1. SiMe2(NMe2)2 adsorbed on bare β-Si3N4(0001), coverage 0.67 × 10¹⁴ cm⁻², molecular state: r2SCAN+rVV10 (remark: the surface is metastable, as it has a lower form; at best metastable, as a reacted form is lower in r2SCAN+rVV10) length of the shortest adsorbate-to-surface Si-N bond 2.16 angstrom, length of the shortest adsorbate-to-surface N-Si bond 1.88 angstrom, largest Si-N bond length change upon adsorption 0.224 angstrom, largest C-N bond length change upon adsorption 0.058 angstrom, largest Si-C bond length change upon adsorption 0.022 angstrom